Calculated properties

LDA predicts that tetragonal Pt4 Ru1 Zn1 [No. 123] has a DOS within ~0.2 eV of EF of 0.831 states/eV per atom.
PET-OMat-S (machine-learned potential) predicts that tetragonal Co4 Ge6 Nb1 [No. 121] has a G_VRH of 45.66 GPa, a Young's modulus (Voigt–Reuss–Hill average) of 123.5 GPa, a c11 of 237.8 GPa, a c12 of 80.45 GPa, a c13 of 90.37 GPa and a c33 of 265.8 GPa.